Computed values

Hf$_{5}$Zr$_{2}$N$_{2}$ [C2/m] was studied in r2SCAN meta-GGA, where its shortest Hf–N distance equals 2.22 Å and its shortest Zr–N distance equals 2.31 Å.

La$_{5}$Ni$_{2}$Au$_{5}$ [C2/m] was studied in r2SCAN meta-GGA, where its shortest Ni–Au distance equals 2.60 Å, its shortest La–Ni distance equals 2.92 Å, its shortest La–Au distance equals 3.07 Å and its Au–Au nearest-neighbor distance equals 3.13 Å.

BaLa$_{2}$Mn$_{6}$Si$_{6}$ [I4/mmm] was studied in r2SCAN meta-GGA, where its Si–Si nearest-neighbor distance equals 2.46 Å, its shortest Mn–Si distance equals 2.49 Å, its shortest La–Si distance equals 3.22 Å and its shortest Ba–Si distance equals 3.42 Å.

Within r2SCAN meta-GGA, Rb3(B12H12)Cl [R-3m] is found to have a shortest B–H distance of 1.19 Å, a shortest Rb–H distance of 2.94 Å and a shortest H–Cl distance of 3.26 Å.

Within r²SCAN+U, Na4CrSbO6 [C2] is found to have a shortest Sb–O distance of 2.02 Å, a shortest Cr–O distance of 2.04 Å and a shortest Na–O distance of 2.25 Å.

V$_{8}$Mn$_{2}$Co [C2/m] was studied in r2SCAN meta-GGA, where its shortest V–Mn distance equals 2.47 Å, its V–V nearest-neighbor distance equals 2.49 Å and its shortest V–Co distance equals 2.50 Å.

PbNb2F11 [Ibam] was studied in r2SCAN meta-GGA, where its shortest Nb–F distance equals 1.94 Å and its shortest Pb–F distance equals 2.52 Å.

WMoNi$_{2}$P$_{4}$ [P$\bar{6}$m2] was studied in r2SCAN meta-GGA, where its shortest Ni–P distance equals 2.29 Å, its shortest Mo–P distance equals 2.46 Å and its shortest W–P distance equals 2.46 Å.

Within r2SCAN meta-GGA, MnAlCr$_{2}$Se$_{6}$ [R3] is found to have a shortest Al–Se distance of 2.51 Å, a shortest Cr–Se distance of 2.52 Å and a shortest Mn–Se distance of 2.56 Å.

Within r2SCAN meta-GGA, Ca2AuAl [Amm2] is found to have a shortest Au–Al distance of 2.58 Å, a shortest Ca–Al distance of 3.14 Å and a shortest Ca–Au distance of 3.17 Å.

Mg$_{3}$PdZn$_{8}$ [R3m] was studied in r2SCAN meta-GGA, where its Zn–Zn nearest-neighbor distance equals 2.50 Å, its shortest Mg–Zn distance equals 2.87 Å and its shortest Pd–Zn distance equals 2.93 Å.

Ca(SH)2 [P-3m1] was studied in r²SCAN+rVV10, where its shortest H–S distance equals 1.34 Å and its shortest Ca–S distance equals 2.84 Å.

LaPd2Si [Pnma] was studied in r2SCAN meta-GGA, where its shortest Pd–Si distance equals 2.53 Å and its shortest La–Pd distance equals 2.99 Å.

CaLaAuIn [F-43m] was studied in r2SCAN meta-GGA, where its shortest Ca–In distance equals 3.30 Å and its shortest La–Au distance equals 3.30 Å.

Within r²SCAN+rVV10, rhombohedral Li6USe6 [#166] is found to have a shortest Li–Se distance of 2.55 Å and a shortest U–Se distance of 2.69 Å.

MnCu14Si [Amm2] was studied in r2SCAN meta-GGA, where its Cu–Cu nearest-neighbor distance equals 2.50 Å, its shortest Cu–Si distance equals 2.51 Å and its shortest Mn–Si distance equals 2.53 Å.

Within r2SCAN meta-GGA, La$_{3}$YIr$_{8}$ [R3m] is found to have an Ir–Ir nearest-neighbor distance of 2.68 Å, a shortest Y–Ir distance of 3.14 Å and a shortest La–Ir distance of 3.15 Å.

KRhBeH$_{6}$ [P312] was studied in r2SCAN meta-GGA, where its shortest Rh–H distance equals 1.65 Å, its shortest Be–H distance equals 1.69 Å and its shortest K–H distance equals 2.51 Å.

Within r2SCAN meta-GGA, open-framework elemental silicon (Si24) [Cmcm] is found to have a Si–Si nearest-neighbor distance of 2.33 Å.

Zr$_{2}$Ni$_{3}$In$_{5}$ [Cmc2$_{1}$] was studied in r2SCAN meta-GGA, where its shortest Ni–In distance equals 2.53 Å and its shortest Zr–Ni distance equals 2.69 Å.

ZrNb2AlB8 [P6/mmm] was studied in r2SCAN meta-GGA, where its B–B nearest-neighbor distance equals 1.77 Å, its shortest Al–B distance equals 2.40 Å, its shortest Nb–B distance equals 2.43 Å and its shortest Zr–B distance equals 2.53 Å.

Within r2SCAN meta-GGA, Zr5AgIn4 [P4/mmm] is found to have a shortest Zr–Ag distance of 3.01 Å, a shortest Zr–In distance of 3.12 Å, an In–In nearest-neighbor distance of 3.14 Å and a Zr–Zr nearest-neighbor distance of 3.14 Å.

Within r2SCAN meta-GGA, Zr$_{10}$In$_{3}$Sb$_{3}$ [P$\bar{6}$2m] is found to have a Zr–Zr nearest-neighbor distance of 2.88 Å, a shortest Zr–In distance of 2.92 Å and a shortest Zr–Sb distance of 2.92 Å.

Hf$_{3}$Zr$_{2}$In$_{2}$ [C2/m] was studied in r2SCAN meta-GGA, where its Hf–Hf nearest-neighbor distance equals 3.02 Å, its shortest Hf–In distance equals 3.04 Å and its shortest Hf–Zr distance equals 3.08 Å.

VGa$_{12}$Al$_{6}$ [R$\bar{3}$] was studied in r2SCAN meta-GGA, where its Ga–Ga nearest-neighbor distance equals 2.59 Å, its shortest Ga–Al distance equals 2.63 Å and its shortest V–Al distance equals 2.64 Å.

Ba$_{3}$Pt$_{7}$Au$_{2}$ [R$\bar{3}$m] was studied in r2SCAN meta-GGA, where its shortest Pt–Au distance equals 2.77 Å, its Pt–Pt nearest-neighbor distance equals 2.80 Å, its shortest Ba–Pt distance equals 3.22 Å and its shortest Ba–Au distance equals 3.25 Å.

La$_{4}$Pd$_{12}$As [Im$\bar{3}$m] was studied in r2SCAN meta-GGA, where its shortest Pd–As distance equals 2.51 Å, its Pd–Pd nearest-neighbor distance equals 2.81 Å and its shortest La–Pd distance equals 3.05 Å.

orthorhombic CsLaMgTe3 [#63] was studied in r²SCAN+rVV10, where its shortest Mg–Te distance equals 2.77 Å, its shortest La–Te distance equals 3.24 Å and its shortest Cs–Te distance equals 3.83 Å.

Within r2SCAN meta-GGA, Zr$_{2}$Mn [P$\bar{3}$m1] is found to have a shortest Zr–Mn distance of 2.90 Å.

Ra$_{2}$Cu$_{3}$O$_{4}$Cl$_{2}$ [I4/mmm] was studied in r2SCAN meta-GGA, where its shortest Cu–O distance equals 1.91 Å, its shortest Ra–O distance equals 2.86 Å and its shortest Ra–Cl distance equals 3.24 Å.

Within r2SCAN meta-GGA, Eu$_{2}$Pt$_{3}$Si$_{5}$ [Ibam] is found to have a shortest Pt–Si distance of 2.41 Å and a shortest Eu–Si distance of 3.04 Å.

Within r2SCAN meta-GGA, Sr$_{2}$MgPd$_{3}$Zn$_{4}$ [P$\bar{4}$m2] is found to have a shortest Pd–Zn distance of 2.57 Å, a shortest Mg–Zn distance of 2.67 Å and a shortest Sr–Pd distance of 3.25 Å.